First-principles data

compound	space group	case	method	remark	result
the gas-phase dissociative electron attachment e⁻ + WCp(CO)2(NO) → W(CO)2(NO)⁻ + Cp	-	-	PBE0-D3(BJ)//ωB97X-D3(BJ)	not checked against measurements; a ground state's spin is unsure	thermochemical threshold energy at 0 K 3.73 eV
clean (111) surface of copper	-	reaction Ru(dmbd)(CO)3 → Ru(dmbd)(CO)2* + CO* (Ru(dmbd)(CO)3 = tricarbonyl(2,3-dimethylbutadiene)ruthenium) at a full inhibitor layer of acetic acid (bound by AcOH → C2H3O2* + ½ H2; 6.7 per nm²), less one molecule per cell,, cell footprint 1.48 nm², gas pressure set to 10 Pa	transition-state theory on optB88-vdW//r2SCAN+rVV10	not checked against measurements; a higher saddle may lie on the way; a surface atom is drawn up, over an unknown barrier; an unconfirmed saddle; with estimated vibrations	log10 of the rate constant of the reaction from the adsorbed state in s⁻¹ (250 °C) -10.5
HfCl4 on AlN(0001) terminated by a 3:1 mix of OH and H2O on the top Al atoms	-	coverage 1.00 per nm², reacted: split into HfCl3 (on O) and Cl (unbound), 1 Hf-Cl bond opened	r2SCAN+rVV10	not checked against measurements; the slab has an unscreened polarization field; the surface is metastable, as it has a lower form; other products may be lower	reactive adsorption energy from the gas (negative if exothermic) -2.51 eV
single C-for-Al substitution in the surface plane of NiAl(110) with mixed Al/Ni termination	-	C moves off-site on relaxation	rev-vdW-DF2	this method missed its lab check on pure metals; reference state: metastable, as a structure with a displaced host atom lies lower	segregation energy (from the like site 4.2 Å deep, negative if this site is favored) -0.70 eV
hydrogen interstitial (H_i) in a-In-Ga-Zn-O with In:Ga:Zn = 2:3:1	-	N = 174 atoms, sample 4	HSE06 + transition-state theory with r2SCAN prefactors	a learned potential made the glass; the activation energy is too high, to judge by measurements	log10 of the defect's diffusivity in cm²/s (charge +1, at 100 °C) -18.9; log10 of the defect's diffusivity in cm²/s (charge +1, at 200 °C) -15.4; log10 of the defect's diffusivity in cm²/s (charge +1, at 300 °C) -13.1; log10 of the defect's diffusivity in cm²/s (charge +1, at 400 °C) -11.5
Ta(NtBu)(NEt2)3 adsorbed on bare Cu2O(111)	-	non-dissociative adsorption, θ = 0.81 nm⁻²	ωB97M-V//r2SCAN+rVV10	not checked against measurements; the surface is metastable, as it has a lower form	adsorption energy (negative if bound) -3.02 eV
gas-phase electron-impact dissociative ionization InF2Cl + e⁻ → Cl⁺ + InF2 + 2e⁻	-	-	PBE0-D3(BJ)//ωB97X-D3(BJ)	not checked against measurements	thermochemical threshold energy at 0 K 16.49 eV
gas-phase reaction Ge(OiPr)2 → Ge(OH)(OiPr) + propene	-	-	transition-state theory on r2SCAN-D4//PBE0-D3(BJ)	not checked against measurements	log10 of the high-pressure rate constant in s⁻¹ (200 °C) -12.2; log10 of the high-pressure rate constant in s⁻¹ (300 °C) -7.6; log10 of the high-pressure rate constant in s⁻¹ (400 °C) -4.4
otherwise Cl-covered Si(001)-2×1	-	reaction SiH2Cl2(g) → SiHCl2* + H* (dissociative adsorption) at the two atoms of one dimer (bare Si and bare Si), 2.36 nm² cell	transition-state theory on HSE06-D3(BJ)//r2SCAN+rVV10 with a ωB97M-V cluster correction	r2SCAN+rVV10 missed its lab check on barriers	log10 of the rate constant of crossing the barrier in s⁻¹ (from the adsorbed state, 800 °C) 9.7; log10 of the rate constant of crossing the barrier in s⁻¹ (from the adsorbed state, 1000 °C) 10.1
In3AlAs4	P-43m	Cl on As's site, an ordered alloy	r2SCAN+rVV10	-	Bader charge of the Cl atom (defect charge +2) -0.81 e; Bader charge of the Cl atom (defect charge 0) -0.87 e
orthorhombic Pca2_1 ZrO2 with Al and Sc on 3.12% and 3.12% of the cation sites and compensating V_O on 1.56% of the O sites	-	stress-free, one Zr30AlScO63 SQS, homogeneous ferroelectric reversal along the tetragonal-mediated path	DFT (LDA)	not checked against measurements	switching barrier 40.0 meV per formula unit; energy of the reversed state relative to the start, with the dopants left in place 32.3 meV per formula unit; spontaneous polarization (half the charge switched along c) 49.6 μC/cm²
am-SiO2 with a surface OH concentration of 4.1 per nm²	-	O atom (in C8H11O2Si; bonded to C and Si; accepting an H bond from O) of the adsorbed product of the step O-H* + SiPh(OMe)3 → O-SiPh(OMe)2* + MeOH, at a coverage of 0.69/nm²	HSE06 ΔSCF on r2SCAN+rVV10 geometries	not checked against measurements; one small patch, and a learned potential made the glass; the surface is metastable, as it has a lower form; the product may have lower forms	core-level O 1s binding-energy shift (relative to O bonded to C and Si in gaseous SiPh(OMe)3) 0.58 eV
gas-phase reaction WHBr3 → WBr2 + HBr	-	-	transition-state theory on ωB97M(2)//PBE0-D3(BJ)	not checked against measurements; the products need a change of spin	log10 of the high-pressure rate constant in s⁻¹ (200 °C) -20.2; log10 of the high-pressure rate constant in s⁻¹ (300 °C) -14.2; log10 of the high-pressure rate constant in s⁻¹ (400 °C) -9.9
gas-phase reaction [Al(vinyl)3]2 → 2 Al(vinyl)3	-	-	a collision-limit estimate on ωB97M-V//PBE0-D3(BJ)	not checked against measurements	log10 of an upper bound on the high-pressure rate constant in s⁻¹ (200 °C) 7.6; log10 of an upper bound on the high-pressure rate constant in s⁻¹ (300 °C) 9.4; log10 of an upper bound on the high-pressure rate constant in s⁻¹ (400 °C) 10.7
cubic Os1 Si1	Pm-3m	0.2 at.% Si-rich	PBEsol + transition-state theory with r2SCAN vibrations	the same calculation in r2SCAN missed its lab check on diffusion in compounds; a lower path may exist	Arrhenius activation energy at 300 °C of the net-transport (not tracer) diffusivity of whole formula units 4.39 eV; log10 of the net-transport (not tracer) diffusivity of whole formula units in cm²/s at 100 °C -59.2; log10 of the net-transport (not tracer) diffusivity of whole formula units in cm²/s at 300 °C -38.0; log10 of the net-transport (not tracer) diffusivity of whole formula units in cm²/s at 400 °C -32.8
chromium–palladium neutral-atom pair in isolation	-	lowest-lying state found, central collision (b = 0), energy in the centre-of-mass frame	scalar-relativistic PBE0	not checked against measurements	distance of closest approach (at 1000 eV) 0.600 Å; distance of closest approach (at 3000 eV) 0.4184 Å
arsenic–cadmium neutral-atom pair in isolation	-	most stable electronic state found within the spin-unrestricted approach	scalar-relativistic r2SCAN	-	expectation value of S² (0.3 Å apart) 0.75; expectation value of S² (0.35 Å apart) 1.75; expectation value of S² (0.4 Å apart) 0.75; expectation value of S² (0.45 Å apart) 0.75; expectation value of S² (0.5 Å apart) 0.75; expectation value of S² (0.6 Å apart) 0.76
gaseous CoBr2⁻	-	triplet, anion of: cobalt dibromide	ωB97X-D3(BJ)	-	Co-Br distance (center to ligand) 2.314 Å; Br-Co-Br angle 180 degrees
aqueous cleavage of the Si-O bond of Si(OSiH3)(OH)2-OSiH3 (a cluster model of SiO2) by water (helped by NH4⁺)	-	plus 3 explicit H2O, etchant conc. 1 M, proceeding associatively	ωB97M-V/C-PCM//B3LYP-D4	this method missed its lab check	Gibbs energy of the reactant complex relative to the separated reactants (25 °C) 22.2 kJ/mol; Gibbs energy of the first intermediate relative to the separated reactants (adduct, 25 °C) 68.8 kJ/mol; Gibbs energy of the second transition state relative to the separated reactants (H transfer, 25 °C) 103.9 kJ/mol; Gibbs energy of the second intermediate relative to the separated reactants (adduct, 25 °C) 104.8 kJ/mol; Gibbs energy of the third intermediate relative to the separated reactants (adduct, 25 °C) 78.0 kJ/mol; Gibbs energy of the fourth transition state relative to the separated reactants (Si-O breaks, 25 °C) 80.8 kJ/mol
amorphous HfO2 with 6.7 OH per nm²	-	reaction O-H* + Hf(NMe2)4 → O-Hf(NMe2)3* + HNMe2 (Hf(NMe2)4 = tetrakis(dimethylamido)hafnium) at a full inhibitor layer of ethanethiol (bound by EtSH + OH* → C2H5S* + H2O; 3.3 per nm²), 1.19 nm² cell	HSE06-D3(BJ)//r2SCAN+rVV10	not checked against measurements; one patch of a glass that a learned potential made	reaction energy (from the separated reactants to the adsorbed products) -0.93 eV; reaction energy (from the separated reactants to the separated products) -1.27 eV
rhombohedral Ga1 In1 O4 Zn1	R3m	Ga-site P, ordered cell, q = +2, no phonon-electron scattering, n_def = 1e20 cm⁻³, isotropic average	HSE06 (partly with r2SCAN force constants) + T-matrix and Boltzmann transport	the same calculation in r2SCAN missed its lab check on dopants that give free carriers; the defect's scattering is probably a little low; the real, disordered material conducts heat much less well	lattice thermal conductivity at 300 K (with only the defect's force-constant change) 21.2 W/(m K)
shorted BaTiO3 FeCAP (P4mm phase, (001) orientation) with RuO2-terminated SrRuO3(001) on both sides	-	17 cation planes thick, ending in BaO, cubic perovskite SrRuO3 strained to fit the film, abrupt single-domain model, with La in place of all the outermost cations at its top interface, polarized away from the top interface	LDA on r2SCAN+rVV10 geometries	not checked against measurements; sensitive to spin; a band edge is near the Fermi level in r2SCAN+rVV10, so carriers may spill into the film; sensitive to spin in the reference capacitor	shift of the top interface's electron barrier from the stoichiometric interface's -0.57 eV
gas-phase reaction ReO3(OiPr) → ReO3(OH) + propene	-	-	ωB97M-V//PBE0-D3(BJ)	not checked against measurements	reaction enthalpy at 298 K 81.9 kJ/mol; Gibbs energy of reaction at 298 K and 1 bar 29 kJ/mol; Gibbs energy of reaction at 500 K and 1 bar -10 kJ/mol; Gibbs energy of reaction at 700 K and 1 bar -49 kJ/mol
amorphous In-Ga-Zn oxide (In:Ga:Zn = 10:1:1)	-	In atom (bonded to 4 O; to 5 O without the defect; 2.58 Å from the defect) at an O vacancy (charge +2; the missing O was bonded to 3 In; nearest metals In at 2.4 Å, In at 2.6 Å, In at 2.9 Å, In at 2.9 Å and Zn at 3.2 Å)	DFT-r2SCAN	not checked against measurements; a learned potential made the glass; without the cell's charged background, about 0.2 eV higher per unit of positive charge; with the core hole its sign may differ	initial-state In 1s binding-energy shift (relative to its element's mean in the defect-free film) 0.37 eV; initial-state In 1s binding-energy shift (relative to the same atom without the defect) 0.23 eV